{"compound": "adsorbate-free W(110) against non-crystalline Si3N4 with 4.3 NH2 and 4.3 NH per square nanometre", "system": "initial uptake of HfCl4 after the inhibitor butyl(dimethylamino)dimethylsilane (100 Pa; a full layer wherever it stays), P_prec = 10 Pa", "method": "transition-state theory on rev-vdW-DF2//r2SCAN+rVV10 (no better than guessing on published processes)", "remark": "this method missed its lab check on sticking probabilities; first steps on ideal surfaces, not a film's selectivity; one patch of a glass that a learned potential made; the limits are for a further step that takes 1 s or no time; the slab has a lower form; this approach missed its lab check on selectivity; uptake on Si3N4 may be too high; uptake on W(110) is rough", "lower limit of log_10[R_uptake(W(110))/R_uptake(Si3N4)] at 150 °C": -2.6, "lower limit of log_10[R_uptake(W(110))/R_uptake(Si3N4)] at 250 °C": -5.5, "lower limit of log_10[R_uptake(W(110))/R_uptake(Si3N4)] at 350 °C": -7.5, "upper bound of log_10(r_W(110)/r_Si3N4), r = uptake rate, at 150 °C": -0.3, "upper bound of log_10(r_W(110)/r_Si3N4), r = uptake rate, at 250 °C": -1.0, "upper bound of log_10(r_W(110)/r_Si3N4), r = uptake rate, at 350 °C": -1.4}